DFT results

rev-vdW-DF2 predicts that monoclinic WMoO6 [P2_1/m] has a mean electron effective mass of 0.51 electron masses.